Simulation summary

At the r2SCANh level, ScYN2 [Pmmm] shows a computed direct gap E$_{g}$,dir of 1.030 eV.
At the HISS level, Si$_{4}$CGe$_{3}$ [P3m1] shows a DOS within ~0.2 eV of E$_{F}$ of 0.042 states/eV per atom.